Computed values

Within r²SCAN, Au2KP in I-42d, #122 (+0.75% biaxial strain in the (001) plane) is found to have a strain normal to the (001) plane of -0.532 %.